Relaxed structures from a DFT study of these cases:
- (cyclopentadienyl)tris(dimethylamido)hafnium adsorbed on bare WC(0001), ending in W
- the reaction HfCp(NMe2)3 → C11H22HfN3* + H* (by C-H scission; HfCp(NMe2)3 = (cyclopentadienyl)tris(dimethylamido)hafnium) on bare WC(0001), ending in W
- the reaction HfCp(NMe2)3 → Hf(C5H5)(NMe2)2* + NMe2* (HfCp(NMe2)3 = (cyclopentadienyl)tris(dimethylamido)hafnium) on bare WC(0001), ending in W
- the reaction HfCp(NMe2)3 → Hf(NMe2)3* + C5H5* (HfCp(NMe2)3 = (cyclopentadienyl)tris(dimethylamido)hafnium) on bare WC(0001), ending in W

They can include metastable forms and reference structures, such as a clean host or a free molecule. Learned potentials proposed many of the starting structures, and made any amorphous part.

A slab (C47H23HfN3W48), relaxed in r2SCAN+rVV10 with the first 36 atoms held:
122
Lattice="10.0706 0 0 -5.0353 8.7213 0 0 0 30" pbc="T T F"
W 0 0 6
W 5.035 0 6
W 2.518 1.454 6
W 7.553 1.454 6
W 0 2.907 6
W 5.035 2.907 6
W -2.518 4.361 6
W 2.518 4.361 6
W 0 5.814 6
W 5.035 5.814 6
W -2.518 7.268 6
W 2.518 7.268 6
C 1.678 0 7.416
C 6.714 0 7.416
C -0.839 1.454 7.416
C 4.196 1.454 7.416
C 1.678 2.907 7.416
C 6.714 2.907 7.416
C -0.839 4.361 7.416
C 4.196 4.361 7.416
C -3.357 5.814 7.416
C 1.678 5.814 7.416
C -0.839 7.268 7.416
C 4.196 7.268 7.416
W 0 0 8.833
W 5.035 0 8.833
W 2.518 1.454 8.833
W 7.553 1.454 8.833
W 0 2.907 8.833
W 5.035 2.907 8.833
W -2.518 4.361 8.833
W 2.518 4.361 8.833
W 0 5.814 8.833
W 5.035 5.814 8.833
W -2.518 7.268 8.833
W 2.518 7.268 8.833
C 1.68 -0.001 10.249
C 6.715 0.001 10.249
C 9.23 1.453 10.249
C 1.679 2.909 10.249
C 1.679 5.812 10.249
C -0.841 7.269 10.249
C 4.199 1.458 10.253
C 6.711 2.911 10.259
C -0.844 4.361 10.252
C 4.201 4.361 10.259
C 6.711 5.81 10.259
C 4.199 7.263 10.252
W 5.037 0.005 11.662
W 2.521 1.457 11.662
W 7.55 1.458 11.668
W -0.005 2.908 11.661
W 5.039 2.913 11.686
W 2.523 4.361 11.668
W 7.545 4.36 11.685
W -0.005 5.814 11.661
W 5.039 5.808 11.685
W -2.52 7.264 11.668
W 2.521 7.264 11.661
W -5.034 8.717 11.661
C 1.682 0.007 13.086
C -0.835 1.446 13.085
C 4.202 1.465 13.106
C 1.67 2.907 13.086
C 6.704 2.922 13.145
C -0.852 4.361 13.102
C 4.215 4.36 13.146
C 1.671 5.814 13.085
C 6.704 5.798 13.144
C -0.836 7.275 13.085
C 4.203 7.257 13.103
C 1.683 8.714 13.086
W 10.061 0.007 14.441
W 2.514 1.441 14.443
W 7.574 1.414 14.43
W 0.011 2.91 14.441
W 2.473 4.36 14.429
W 0.011 5.811 14.439
W -2.497 7.306 14.432
W 2.515 7.28 14.442
W -0.009 8.712 14.442
W 5.025 2.887 14.564
W -2.495 4.362 14.557
W 5.027 5.834 14.56
H -0.26 3.175 16.635
H 2.873 7.153 16.64
H 4.942 0.386 16.721
H 2.893 1.568 16.695
H -0.269 5.526 16.71
H 4.907 8.328 16.742
N 4.797 2.504 16.846
N -2.032 4.341 16.816
N 4.772 6.209 16.825
H 8.317 2.235 16.968
H 2.81 5.39 16.968
H 6.477 1.213 17.096
H 2.837 3.313 17.073
H -1.763 6.438 17.058
H -3.627 7.498 17.092
C -1.243 3.173 17.181
Hf 5.885 4.364 17.227
C -1.251 5.496 17.248
C 3.364 6.302 17.186
C 5.402 1.246 17.271
C 3.4 2.399 17.251
C 5.371 7.462 17.276
H -0.94 3.183 18.238
H 3.218 6.566 18.243
H 5.192 1.041 18.331
H 3.308 2.108 18.308
H -0.983 5.434 18.313
H 5.174 7.644 18.343
C 6.508 5.497 19.529
H -3.063 6.454 19.515
C 6.138 3.243 19.611
C 4.878 3.898 19.621
H -1.879 4.059 19.627
C 7.131 4.234 19.585
C 5.114 5.28 19.591
H 4.36 6.046 19.644
H 6.314 2.182 19.683
H 3.912 3.429 19.707

A slab (C47H23HfN3W48), relaxed in r2SCAN+rVV10 with the first 36 atoms held:
122
Lattice="10.0706 0 0 -5.0353 8.7213 0 0 0 30" pbc="T T F"
W 0 0 6
W 5.035 0 6
W 2.518 1.454 6
W 7.553 1.454 6
W 0 2.907 6
W 5.035 2.907 6
W -2.518 4.361 6
W 2.518 4.361 6
W 0 5.814 6
W 5.035 5.814 6
W -2.518 7.268 6
W 2.518 7.268 6
C 1.678 0 7.416
C 6.714 0 7.416
C -0.839 1.454 7.416
C 4.196 1.454 7.416
C 1.678 2.907 7.416
C 6.714 2.907 7.416
C -0.839 4.361 7.416
C 4.196 4.361 7.416
C -3.357 5.814 7.416
C 1.678 5.814 7.416
C -0.839 7.268 7.416
C 4.196 7.268 7.416
W 0 0 8.833
W 5.035 0 8.833
W 2.518 1.454 8.833
W 7.553 1.454 8.833
W 0 2.907 8.833
W 5.035 2.907 8.833
W -2.518 4.361 8.833
W 2.518 4.361 8.833
W 0 5.814 8.833
W 5.035 5.814 8.833
W -2.518 7.268 8.833
W 2.518 7.268 8.833
C 1.678 0 10.248
C -0.839 4.361 10.249
C 4.196 4.361 10.249
C 6.714 0 10.265
C 4.199 1.45 10.253
C 9.227 1.453 10.253
C 1.678 2.907 10.25
C 6.715 2.903 10.253
C -3.357 5.814 10.25
C 1.68 5.819 10.254
C -0.836 7.271 10.253
C 4.191 7.269 10.253
W 5.04 0 11.686
W 10.065 0 11.665
W 7.55 1.449 11.687
W 2.521 1.451 11.662
W -0.004 2.906 11.662
W 5.038 2.903 11.665
W 2.518 4.365 11.663
W 7.554 4.357 11.663
W 0.002 5.818 11.665
W 5.031 5.816 11.663
W -2.514 7.27 11.662
W 2.515 7.272 11.688
C 1.681 0 13.089
C 4.204 1.443 13.104
C 9.217 1.453 13.105
C 1.678 2.907 13.088
C 6.72 2.895 13.106
C -0.84 4.357 13.09
C 4.195 4.364 13.09
C -3.357 5.815 13.088
C 1.685 5.826 13.106
C -0.832 7.279 13.103
C 4.182 7.268 13.105
C 6.713 0 13.178
W 0.005 0 14.425
W 2.511 1.462 14.442
W 0.011 2.909 14.445
W 5.032 2.914 14.429
W 2.514 4.348 14.443
W -2.522 4.373 14.442
W -0.003 5.808 14.428
W 5.047 5.812 14.446
W -2.524 7.259 14.443
W 4.991 0 14.562
W 7.574 1.492 14.567
W 2.539 7.23 14.568
H 2.783 1.199 16.699
H -0.339 2.786 16.667
H 4.692 5.934 16.679
H -2.257 7.519 16.678
N 7.82 1.851 16.846
H 7.659 3.974 16.785
H 2.614 4.744 16.776
N -0.494 8.716 16.824
N 2.779 6.867 16.851
H -0.285 1.037 17.033
H -0.759 6.612 17.034
H 4.283 2.097 17.052
H 6.14 3.128 17.143
H 1.096 5.59 17.144
H 4.743 7.679 17.057
Hf 6.703 0 17.243
C 3.761 1.16 17.242
C -0.842 1.952 17.224
C 4.184 6.763 17.238
C -1.279 7.55 17.226
C 7.214 3.099 17.316
C 2.171 5.617 17.312
H 3.478 1.111 18.303
H -0.717 2.243 18.277
H 4.297 6.466 18.291
H -1.573 7.589 18.284
H 7.424 3.267 18.383
H 2.386 5.442 18.377
C 7.549 0.755 19.614
C 6.188 1.144 19.568
H 5.806 2.153 19.582
H 0.934 6.548 19.627
C 1.24 7.581 19.589
C 2.57 8.074 19.623
H -0.694 8.65 19.636
C 0.38 8.691 19.595
H 8.396 1.416 19.684
H 3.467 7.483 19.702

A slab (C47H23HfN3W48), relaxed in r2SCAN+rVV10 with the first 36 atoms held:
122
Lattice="10.0706 0 0 -5.0353 8.7213 0 0 0 30" pbc="T T F"
W 0 0 6
W 5.035 0 6
W 2.518 1.454 6
W 7.553 1.454 6
W 0 2.907 6
W 5.035 2.907 6
W -2.518 4.361 6
W 2.518 4.361 6
W 0 5.814 6
W 5.035 5.814 6
W -2.518 7.268 6
W 2.518 7.268 6
C 1.678 0 7.416
C 6.714 0 7.416
C -0.839 1.454 7.416
C 4.196 1.454 7.416
C 1.678 2.907 7.416
C 6.714 2.907 7.416
C -0.839 4.361 7.416
C 4.196 4.361 7.416
C -3.357 5.814 7.416
C 1.678 5.814 7.416
C -0.839 7.268 7.416
C 4.196 7.268 7.416
W 0 0 8.833
W 5.035 0 8.833
W 2.518 1.454 8.833
W 7.553 1.454 8.833
W 0 2.907 8.833
W 5.035 2.907 8.833
W -2.518 4.361 8.833
W 2.518 4.361 8.833
W 0 5.814 8.833
W 5.035 5.814 8.833
W -2.518 7.268 8.833
W 2.518 7.268 8.833
C 6.714 0 10.245
C 6.714 2.91 10.246
C 1.677 0.003 10.26
C -0.832 1.456 10.26
C 4.191 1.454 10.252
C 1.678 2.904 10.265
C -0.836 4.356 10.254
C 4.192 4.362 10.254
C -3.357 5.818 10.253
C 1.68 5.81 10.252
C -0.842 7.266 10.25
C 4.2 7.27 10.252
W 0.004 0.002 11.68
W 2.511 1.453 11.687
W 7.554 1.457 11.651
W 0.007 2.906 11.691
W 5.032 2.91 11.658
W -2.512 4.362 11.662
W 2.515 4.354 11.679
W 0.003 5.809 11.665
W 5.033 5.818 11.667
W -2.523 7.272 11.67
W 2.522 7.264 11.656
W -0.004 8.72 11.653
C 6.714 0.001 13.064
C -0.824 1.458 13.124
C 4.197 1.453 13.085
C 6.719 2.919 13.072
C -0.829 4.35 13.108
C 4.182 4.363 13.102
C -3.361 5.825 13.098
C 1.687 5.797 13.091
C -0.84 7.262 13.096
C 4.202 7.28 13.106
C -3.379 8.719 13.141
C 1.68 2.899 13.181
W 7.506 1.469 14.437
W 5.048 2.917 14.418
W -2.523 4.39 14.434
W 0.003 5.814 14.436
W 2.501 7.257 14.409
W 0.039 8.717 14.422
W 10.032 0.01 14.541
W 2.599 1.395 14.527
W 2.542 4.375 14.548
W 5.029 5.823 14.453
W -2.513 7.251 14.474
W -0.027 2.915 14.573
C 8.879 1.517 16.196
H 7.695 1.55 16.343
H -1.821 7.489 16.467
H 5.045 0.22 16.645
H 4.347 5.955 16.618
N 2.993 0.862 16.805
N 2.607 4.734 16.842
C 9.436 0.341 16.918
C -0.613 2.725 16.92
H 1.878 6.746 16.879
H 3.899 8.105 16.91
H 4.814 1.95 17.018
H -1.231 3.615 16.991
H 0.632 5.495 16.975
H -3.504 8.044 16.956
Hf 1.915 2.692 17.139
C -2.444 8.206 17.091
C 4.398 0.957 17.193
H 4.647 4.293 17.226
C 3.949 5.126 17.268
C 1.653 5.747 17.3
C -0.066 0.807 18.126
H -2.154 7.895 18.106
C -0.095 2.195 18.192
H 4.534 0.699 18.254
H 3.959 5.547 18.28
H 1.645 5.855 18.394
H 0.265 0.161 18.93
H 0.03 2.773 19.1
N 2.684 2.799 19.12
H 2.589 0.693 19.311
H 2.749 4.865 19.564
C 2.653 1.591 19.922
C 2.762 3.898 20.054
H 3.551 1.502 20.554
H 1.788 1.58 20.61
H 3.679 3.849 20.665
H 1.917 3.885 20.768

A slab (C47H23HfN3W48), relaxed in r2SCAN+rVV10 with the first 36 atoms held:
122
Lattice="10.0706 0 0 -5.0353 8.7213 0 0 0 30" pbc="T T F"
W 0 0 6
W 5.035 0 6
W 2.518 1.454 6
W 7.553 1.454 6
W 0 2.907 6
W 5.035 2.907 6
W -2.518 4.361 6
W 2.518 4.361 6
W 0 5.814 6
W 5.035 5.814 6
W -2.518 7.268 6
W 2.518 7.268 6
C 1.678 0 7.416
C 6.714 0 7.416
C -0.839 1.454 7.416
C 4.196 1.454 7.416
C 1.678 2.907 7.416
C 6.714 2.907 7.416
C -0.839 4.361 7.416
C 4.196 4.361 7.416
C -3.357 5.814 7.416
C 1.678 5.814 7.416
C -0.839 7.268 7.416
C 4.196 7.268 7.416
W 0 0 8.833
W 5.035 0 8.833
W 2.518 1.454 8.833
W 7.553 1.454 8.833
W 0 2.907 8.833
W 5.035 2.907 8.833
W -2.518 4.361 8.833
W 2.518 4.361 8.833
W 0 5.814 8.833
W 5.035 5.814 8.833
W -2.518 7.268 8.833
W 2.518 7.268 8.833
C 6.716 0.003 10.246
C -0.841 7.266 10.246
C 1.678 0.005 10.257
C -0.833 1.457 10.259
C 4.192 1.456 10.253
C 1.678 2.906 10.265
C 6.711 2.906 10.251
C -0.838 4.354 10.255
C 4.19 4.361 10.256
C 1.683 5.81 10.254
C 6.711 5.814 10.25
C 4.2 7.27 10.252
W 0.006 0.005 11.676
W 5.035 0.002 11.651
W 2.515 1.457 11.685
W 7.558 1.457 11.664
W 0.007 2.903 11.69
W 5.028 2.909 11.666
W 2.515 4.355 11.684
W 7.551 4.357 11.663
W 0.001 5.809 11.654
W 5.031 5.816 11.667
W -2.522 7.269 11.662
W 2.523 7.269 11.657
C 1.675 0.004 13.129
C 6.712 0.006 13.07
C -0.814 1.451 13.137
C 4.208 1.452 13.098
C 6.696 2.903 13.09
C -0.848 4.348 13.106
C 4.174 4.362 13.121
C 1.686 5.817 13.102
C 6.702 5.809 13.086
C -0.838 7.262 13.061
C 4.206 7.284 13.096
C 1.681 2.894 13.178
W 7.536 1.466 14.431
W 7.516 4.362 14.438
W -0.015 5.806 14.445
W -2.495 7.216 14.425
W 2.52 7.299 14.416
W 0.024 8.689 14.42
W 2.591 1.397 14.523
W 5.042 2.909 14.466
W 2.491 4.404 14.526
W 5.019 5.818 14.453
W 5.037 8.71 14.539
W -0.021 2.91 14.566
C 0.6 4.644 16.264
H -0.012 5.665 16.357
H 5.176 2.187 16.463
H -0.169 8.656 16.613
H 4.688 6.318 16.681
H 2.73 7.859 16.708
N 3.255 1.342 16.803
N 4.783 8.438 16.836
H 3.857 3.379 16.915
H 2.547 5.568 16.927
H 8.049 0.877 16.961
H -1.264 3.622 16.976
C -0.18 3.568 16.97
C 1.871 4.726 17.006
H -1.768 7.939 16.991
Hf 1.13 1.377 17.124
C 4.24 2.381 17.079
H -3.782 6.975 17.14
C 3.898 0.088 17.169
C 3.389 8.599 17.221
C 5.219 7.115 17.27
H 4.645 2.312 18.1
H 4.206 0.088 18.225
C 0.509 3.333 18.236
C 1.748 3.976 18.191
H 4.962 6.919 18.319
H 3.22 8.434 18.295
H 2.477 3.963 18.991
N 1.448 0.669 19.105
H 0.057 2.913 19.127
H 3.314 1.634 19.343
H 4.6 8.513 19.492
C 2.506 1.209 19.934
C 0.425 0.199 20.012
H 2.937 0.439 20.594
H 2.132 2.011 20.598
H 0.055 1.011 20.668
H -4.228 8.136 20.686

A slab (C47H23HfN3W48), relaxed in r2SCAN+rVV10 with the first 36 atoms held:
122
Lattice="10.0706 0 0 -5.0353 8.7213 0 0 0 30" pbc="T T F"
W 0 0 6
W 5.035 0 6
W 2.518 1.454 6
W 7.553 1.454 6
W 0 2.907 6
W 5.035 2.907 6
W -2.518 4.361 6
W 2.518 4.361 6
W 0 5.814 6
W 5.035 5.814 6
W -2.518 7.268 6
W 2.518 7.268 6
C 1.678 0 7.416
C 6.714 0 7.416
C -0.839 1.454 7.416
C 4.196 1.454 7.416
C 1.678 2.907 7.416
C 6.714 2.907 7.416
C -0.839 4.361 7.416
C 4.196 4.361 7.416
C -3.357 5.814 7.416
C 1.678 5.814 7.416
C -0.839 7.268 7.416
C 4.196 7.268 7.416
W 0 0 8.833
W 5.035 0 8.833
W 2.518 1.454 8.833
W 7.553 1.454 8.833
W 0 2.907 8.833
W 5.035 2.907 8.833
W -2.518 4.361 8.833
W 2.518 4.361 8.833
W 0 5.814 8.833
W 5.035 5.814 8.833
W -2.518 7.268 8.833
W 2.518 7.268 8.833
C -0.843 7.267 10.25
C 1.681 8.719 10.25
C 4.198 1.459 10.253
C 9.23 1.451 10.25
C 1.681 2.913 10.251
C 6.711 2.912 10.261
C -0.845 4.36 10.254
C 4.202 4.364 10.268
C 1.68 5.812 10.253
C 6.707 5.81 10.266
C 4.199 7.262 10.265
C -3.357 8.72 10.252
W 5.035 0 11.652
W 2.52 1.459 11.654
W 7.553 1.455 11.661
W -0.001 2.91 11.654
W 5.039 2.913 11.68
W 2.528 4.363 11.673
W 7.546 4.362 11.684
W -0.006 5.812 11.657
W 5.039 5.809 11.708
W -2.523 7.262 11.666
W 2.52 7.263 11.662
W -5.034 8.719 11.668
C 1.688 0.007 13.085
C -0.839 1.457 13.077
C 4.2 1.455 13.088
C 1.679 2.918 13.088
C 6.713 2.919 13.139
C -0.851 4.357 13.099
C 1.669 5.813 13.092
C -0.844 7.268 13.082
C 1.678 8.713 13.077
C 4.219 4.355 13.169
C 6.714 5.793 13.163
C 4.195 7.278 13.152
W 2.516 1.447 14.426
W 7.564 1.422 14.413
W 0.009 2.9 14.422
W 0 5.806 14.433
W -2.484 7.302 14.433
W -0.016 8.711 14.419
W 0.016 0.037 14.474
W 5.031 2.855 14.535
W 2.485 4.372 14.459
W 2.455 7.259 14.456
W -2.481 4.337 14.562
W 5.057 5.848 14.6
N 4.691 7.509 16.213
H 2.526 8.019 16.227
H 4.978 0.275 16.695
H 2.899 1.419 16.654
N 4.778 2.392 16.805
H -0.333 3.102 16.826
C 3.361 7.497 16.831
N -2.098 4.276 16.864
H -0.342 5.458 16.881
H 8.247 2.174 17.049
H 2.813 3.179 17.025
H -3.401 7.703 17.001
H 6.491 1.166 17.051
Hf 5.827 4.234 17.102
H -1.844 6.37 17.126
H 0.642 0.426 17.175
C 5.418 1.157 17.232
C 3.381 2.268 17.207
H 3.053 6.516 17.189
C -4.412 8.051 17.215
C -1.338 3.114 17.31
C -1.347 5.431 17.356
H 3.313 8.221 17.659
H 5.375 7.763 18.226
H 5.23 0.954 18.298
H 3.296 1.982 18.267
H -1.154 3.143 18.396
H -1.174 5.361 18.442
H 4.169 6.439 18.885
C 4.798 5.589 19.067
H 3.297 3.974 19.228
C 6.201 5.593 19.248
H -3.218 6.449 19.189
C 4.329 4.281 19.278
C 5.438 3.465 19.586
C 6.591 4.276 19.575
H 5.412 2.41 19.808
H 7.595 3.948 19.795

A slab (C47H23HfN3W48), relaxed in r2SCAN+rVV10 with the first 36 atoms held:
122
Lattice="10.0706 0 0 -5.0353 8.7213 0 0 0 30" pbc="T T F"
W 0 0 6
W 5.035 0 6
W 2.518 1.454 6
W 7.553 1.454 6
W 0 2.907 6
W 5.035 2.907 6
W -2.518 4.361 6
W 2.518 4.361 6
W 0 5.814 6
W 5.035 5.814 6
W -2.518 7.268 6
W 2.518 7.268 6
C 1.678 0 7.416
C 6.714 0 7.416
C -0.839 1.454 7.416
C 4.196 1.454 7.416
C 1.678 2.907 7.416
C 6.714 2.907 7.416
C -0.839 4.361 7.416
C 4.196 4.361 7.416
C -3.357 5.814 7.416
C 1.678 5.814 7.416
C -0.839 7.268 7.416
C 4.196 7.268 7.416
W 0 0 8.833
W 5.035 0 8.833
W 2.518 1.454 8.833
W 7.553 1.454 8.833
W 0 2.907 8.833
W 5.035 2.907 8.833
W -2.518 4.361 8.833
W 2.518 4.361 8.833
W 0 5.814 8.833
W 5.035 5.814 8.833
W -2.518 7.268 8.833
W 2.518 7.268 8.833
C 9.231 1.451 10.248
C 6.71 2.911 10.25
C 4.196 1.451 10.259
C 1.681 2.909 10.257
C -0.839 4.365 10.257
C 4.193 4.36 10.255
C -3.356 5.818 10.256
C 1.676 5.811 10.257
C -0.843 7.269 10.264
C 4.197 7.269 10.251
C -3.351 8.72 10.259
C 1.676 8.72 10.252
W 0.007 0 11.659
W 2.522 1.45 11.677
W 7.552 1.456 11.65
W -0.002 2.912 11.655
W 5.034 2.904 11.664
W -2.518 4.367 11.666
W 2.51 4.361 11.677
W -0.004 5.818 11.677
W 5.036 5.815 11.661
W -2.513 7.267 11.685
W 2.516 7.264 11.66
W 0.001 8.714 11.675
C 6.725 -0.001 13.084
C 4.216 1.424 13.125
C 9.234 1.445 13.081
C 1.649 2.922 13.1
C 6.716 2.917 13.081
C -0.832 4.368 13.103
C 4.191 4.359 13.097
C -3.351 5.821 13.116
C 1.663 5.811 13.128
C 4.198 7.274 13.08
C -3.338 8.706 13.129
C -0.839 7.265 13.164
W 7.561 1.439 14.409
W 5.046 2.95 14.448
W 7.513 4.351 14.45
W 5.021 5.796 14.431
W 2.554 7.287 14.424
W 5.01 8.713 14.44
W 5.104 0.006 14.516
W 2.551 1.483 14.454
W -0.05 2.864 14.508
W 2.492 4.344 14.5
W -2.55 7.293 14.546
W -0.01 5.81 14.57
C -0.878 4.237 16.268
C 1.317 3.434 16.426
C 1.354 4.953 16.447
H 0.506 0.291 16.607
C -0.087 3.011 16.59
H -1.938 4.24 16.605
C -0.041 5.428 16.634
H 7.044 1.813 16.798
H 5.382 2.457 16.825
Hf 3.407 0.306 16.944
N 5.528 0.317 16.857
H 4.87 7.364 16.943
H 2.047 2.859 16.971
H 2.132 5.455 17.013
N -3.078 7.481 16.996
H 2.429 8.224 17.012
C 6.023 1.644 17.203
C -4.406 8.077 17.2
H -0.375 2.317 17.37
H 6.341 5.521 17.44
H 1.11 7.097 17.384
H -0.29 5.987 17.527
C 1.432 8.117 17.487
C -3.05 6.289 17.84
H -2.055 5.863 17.901
H 3.856 3.499 17.973
H -4.563 8.39 18.245
H 6.088 1.766 18.296
N 3.134 1.602 18.53
H 1.548 8.349 18.556
C 3.445 2.98 18.843
H -3.379 6.529 18.863
H 2.548 3.533 19.164
H -2.661 8.6 19.493
C 2.548 0.945 19.685
H 4.178 3.05 19.661
H 1.581 1.388 19.971
H 3.21 1.005 20.563

A slab (C47H23HfN3W48), relaxed in r2SCAN+rVV10 with the first 36 atoms held:
122
Lattice="10.0706 0 0 -5.0353 8.7213 0 0 0 30" pbc="T T F"
W 0 0 6
W 5.035 0 6
W 2.518 1.454 6
W 7.553 1.454 6
W 0 2.907 6
W 5.035 2.907 6
W -2.518 4.361 6
W 2.518 4.361 6
W 0 5.814 6
W 5.035 5.814 6
W -2.518 7.268 6
W 2.518 7.268 6
C 1.679 0 7.416
C 6.714 0 7.416
C -0.839 1.454 7.416
C 4.196 1.454 7.416
C 1.679 2.907 7.416
C 6.714 2.907 7.416
C -0.839 4.361 7.416
C 4.196 4.361 7.416
C -3.357 5.814 7.416
C 1.679 5.814 7.416
C -0.839 7.268 7.416
C 4.196 7.268 7.416
W 0 0 8.833
W 5.035 0 8.833
W 2.518 1.454 8.833
W 7.553 1.454 8.833
W 0 2.907 8.833
W 5.035 2.907 8.833
W -2.518 4.361 8.833
W 2.518 4.361 8.833
W 0 5.814 8.833
W 5.035 5.814 8.833
W -2.518 7.268 8.833
W 2.518 7.268 8.833
C -0.84 1.456 10.246
C 1.68 2.908 10.248
C 4.194 4.36 10.25
C 4.194 7.263 10.246
C -3.353 8.716 10.247
C 6.71 0.002 10.252
C 4.201 1.451 10.251
C 6.715 2.913 10.254
C -0.839 4.364 10.264
C -3.354 5.812 10.257
C 1.672 5.814 10.255
C -0.838 7.268 10.263
W 5.035 8.716 11.648
W 2.525 1.449 11.654
W 7.549 1.457 11.662
W 0 2.914 11.66
W 5.037 2.907 11.666
W -2.514 4.364 11.687
W 2.515 4.363 11.665
W -0.004 5.818 11.691
W 5.035 5.811 11.663
W -2.513 7.263 11.678
W 2.512 7.269 11.664
W -0.001 8.719 11.681
C 6.708 0.018 13.103
C 4.208 1.447 13.094
C 9.23 1.45 13.061
C 1.689 2.902 13.068
C 6.716 2.912 13.101
C 4.181 4.362 13.093
C -3.355 5.81 13.117
C 1.665 5.821 13.107
C 4.188 7.259 13.074
C -3.353 8.707 13.067
C -0.836 4.371 13.168
C -0.839 7.284 13.17
W 2.535 1.43 14.407
W 7.573 1.458 14.439
W 5.028 2.929 14.447
W 5.007 5.803 14.443
W 2.521 7.287 14.434
W 5.01 8.709 14.397
W 0.075 2.815 14.488
W 2.506 4.343 14.466
W -2.527 4.383 14.538
W -2.622 7.299 14.524
W 5.062 0.059 14.555
W 0.045 5.86 14.554
C 0.745 4.156 16.334
C -1.327 3.083 16.535
C 0.105 2.864 16.623
C -1.632 4.525 16.634
H 1.776 4.296 16.714
C -0.259 5.217 16.694
N -3.091 7.368 16.811
N 5.243 0.313 16.945
H 8.053 2.348 16.946
H 5.638 2.402 16.867
H 6.058 5.455 16.909
H 0.572 0.242 16.954
H 2.262 0.74 17.042
Hf -0.989 7.302 17.044
H 7.374 0.319 17.112
H 3.954 1.974 17.207
H 0.56 2.115 17.247
H 4.98 6.828 17.19
H 1.604 7.483 17.346
C -3.475 8.671 17.347
C 4.984 1.676 17.399
H -2.341 4.792 17.417
C 5.992 6.439 17.378
C 1.457 8.555 17.555
H 0.044 5.552 17.717
H -3.542 8.645 18.445
H 5.199 1.784 18.472
H 6.126 6.34 18.465
H 1.45 8.707 18.642
N -1.05 7.036 19.131
H 3.757 0.403 19.37
H -0.941 4.943 19.38
C -1.037 5.857 19.97
C -1.208 8.211 19.966
H -1.964 5.768 20.559
H -2.121 8.155 20.582
H -0.206 5.881 20.695
H -0.363 8.339 20.664
